First-principles data

Q: What does r²SCAN give for eta2-AlCu (C2/m, No. 12)?
A: The density of electronic states g(E) within roughly 0.4 eV on either side of the Fermi level is 0.179 states/eV per atom.

Q: What does r2SCAN+SOC give for a neutral Sn vacancy in Ag3Cu3AlSn (Pm) (32-atom cell)?
A: The density of electronic states g(E) within roughly 0.4 eV on either side of the Fermi level is 0.293 states/eV per atom.